Simulation summary

AgCuHgSe₄Sn [Ama2, orthorhombic] was studied in HSE06, where its density of states within about 0.4 eV of the Fermi energy equals 0.100 states/eV per atom. AgBaBiPdSb [Pma2, orthorhombic] (under 6 GPa pressure) was studied in PBEsol, where its density of states within about 0.4 eV of the Fermi energy equals 0.362 states/eV per atom. Within OFR2, the Ta-Nb-Ru compound Ta₃NbRu₂ [C2/m, monoclinic] is found to have a density of states within about 0.4 eV of the Fermi energy of 0.812 states/eV per atom. the Zr-Pt-Ni compound ZrPt₂Ni [I4/mmm, tetragonal] was studied in LDA, where its density of states within about 0.4 eV of the Fermi energy equals 0.653 states/eV per atom.